Computed values

Task: estimate the DFT (r2SCAN) result for Hf₃AgGa₂ (P4/mmm, tetragonal).
Answer: D(E) averaged from about 0.2 eV below to about 0.2 eV above EF 0.670 states/eV per atom

Q: What does TM give for ZrMoN (P4/nmm, tetragonal) (remark: doubtful: it includes the strain energy of another functional's geometry)?
A: The E_form is -1.23 eV per atom.

Q: What does hybrid DFT (HSE06) give for Sc₃Ni₂Zn (P4/mmm, tetragonal) ((100)-plane biaxial strain: +2.4%, cell clamped out of plane)?
A: The theoretical band gap Eg is 0.00 eV.

Task: estimate the rVV10 result for SnPtS₃Te (P3m1, trigonal).
Answer: volume per atom 23.1 Å³ per atom

Q: What does DFT-PBEsol give for CaLa2Mg (P4mm)?
A: The elastic Debye temperature θD is 198.2 K.

Q: What does optB88-vdW give for CaYIr₂Ga (Imm2, orthorhombic) (+4.5% shear deformation between [001] and [100])?
A: The D(E) averaged from about 0.2 eV below to about 0.2 eV above EF is 0.546 states/eV per atom.

Task: estimate the HISS result for Pd₃CuAg₂ (P3̄m1, trigonal).
Answer: theoretical band gap Eg 0.00 eV

Task: estimate the MS-B86bl result for YAgSeS (P3m1, trigonal) (+1% equibiaxial strain in (0001)).
Answer: elastic strain energy 1.404 meV/atom and mean in-plane stress (negative in compression) 0.970 GPa